Compound & Symmetry & System & Method & Remark & Energy relative to the P6/mmm ordering with 50% unlike pairs [meV atom⁻¹] \\
\hline
ZnAl2B6 & P6/mmm & P6/mmm order with 42% unlike pairs & DFT (LDA) & doubtful: it includes the strain energy of another functional's geometry & -1.689 \\